DFT results

compound & symmetry & case & theory & remark & mean atomic volume [A^3/atom] \\
\hline
AgSc2CSn & P4/mmm & - & WC & - & 17.5 \\
VSn4Te10 & P-3m1 & -3% uniaxial strain along [11-20] & r²SCAN+D3(BJ) & doubtful: it relaxed to a cell whose proportions differ from the given one's by over 8% & 30.9 \\
BaAuCdGe₂ & I4̄m2, #119 & - & MACE-MPA-0 (machine-learned potential) & - & 24.1 \\
Fe₂CoPd₃Ni₂ & R3m, #160 & at a pressure of 6 GPa & PBEsol & - & 12.1 \\
C₁₂H₁₆Cl₂AuN₄O₂ & P1̄, #2 & - & r²SCAN+D3(BJ) & - & 10.0 \\
MgScTi₄Co₆ & I4/mmm, #139 & at a pressure of 15 GPa & PBEsol & - & 12.1 \\
Li₂NbVS₄ & P6̄m2, #187 & - & PET-OMat-S (machine-learned potential) & - & 15.2 \\
In₆AlAsP₂Sb₄ & Cm, #8 & - & SOGGA & - & 29.5 \\
Mn2FeSn3 & Cmmm & - & HSE06 & doubtful & 21.1 \\
BaBiF₆ & R3̄m, #166 & at a pressure of 2 GPa & SevenNet-l3i5 (machine-learned potential) & - & 16.3 \\
V₂MoO₆ & P3̄1m, #162 & under biaxial strain of +3.6% in the (0001) plane & CHGNet 0.3.0 (machine-learned potential) & - & 11.0 \\
CdHgZnTe₃ & I4mm, #107 & at a pressure of 1 GPa & PBEsol & - & 25.2 \\